| crystal | system | method | remark | core-level O 1s binding-energy shift (relative to its element's mean in the defect-free film) [eV] |
|---|---|---|---|---|
| low-density amorphous InGaZnO4 (4.75 g/cm³) | O atom (of a hydroxyl; neighbours Zn at 2.00 Å (which has 3 O), Zn at 2.04 Å (5 O); H at 0.968 Å; 0.97 Å from the defect) at interstitial H (charge -1; as a hydroxyl; nearest metals Zn at 2.5 Å, Zn at 2.5 Å, Zn at 3.2 Å, Ga at 3.6 Å and In at 3.6 Å) | HSE06 ΔSCF on r²SCAN geometries | a learned potential made the glass; metals trap two of the electrons, and in HSE06 such forms are almost never as stable as charge +1; without the cell's charged background, about 0.2 eV higher per unit of positive charge | 0.19 |